{"formula": "ZnAg2Ca3", "sg": "#123", "case": "(110) surface plane, 5.1 Å thin film", "xc": "r2SCAN", "electron work function [eV]": 2.78}
{"formula": "Y2Fe2CSn2", "sg": "#12", "case": "(010) surface plane, 10.1 Å thin film", "xc": "PBEsol", "electron work function [eV]": 4.22}
{"formula": "Ga2Zr2Hf", "sg": "#127", "case": "(100) surface plane, 10.8 Å thin film", "xc": "LDA", "electron work function [eV]": 3.91}
{"formula": "Rh3Co4", "sg": "R-3m", "case": "(11-20) surface, 3.9 Å film", "xc": "LDA", "electron work function [eV]": 4.36}